Computed values

| Formula | Symmetry | Case | Theory | Remark | Result |
|---|---|---|---|---|---|
| HgZn$_{2}$SSe$_{2}$ | P1 | - | GGA-PBEsol | doubtful: it relaxed to a cell whose proportions differ from the given one's by over 8% | incompressibility 64 GPa |
| Pd$_{2}$ZnIn | P4/mmm | Cd substitutional on In (Cd$_{In}$), 1 in every 8 substituted | GGA-PBEsol | - | density of states within about 0.4 eV of the Fermi energy 0.372 states/eV per atom |
| GaAlSe3 | - | sheet | HSE03 | - | IP 6.80 eV |
| HoPd2Si2 | I4/mmm | (100) surface, 4.1 Å film | r²SCAN | doubtful: the cell isn't fully relaxed | computed bandgap energy 0.00 eV |
| Ni$_{7}$Al | Fm$\bar{3}$m | Zn substitutional on Al (Zn$_{Al}$), 1 in every 4 substituted | r²SCAN | - | density of states within about 0.4 eV of the Fermi energy 0.982 states/eV per atom; electron spin polarization in an energy window around E$_{F}$ -61.81 %; M$_{tot}$ per cell 15.63 μ_B; largest on-site spin moment 0.802 μ_B |
| Zr$_{7}$C$_{2}$N$_{5}$ | C2/m | neutral Zr-site vacancy (V$_{Zr}$) (site 4 of 4), 42-atom supercell, referenced to the pure elements | GGA-PBEsol | - | energy of formation 8.35 eV |
| Zr$_{3}$In$_{2}$Al | P4/mmm | - | GGA-PBEsol | without LO-TO splitting | highest optical phonon frequency at Γ 300 1/cm |
| SbSeO | C2 | sheet, 3 layers | rev-vdW-DF2 | - | conduction band minimum below the vacuum level 4.03 eV |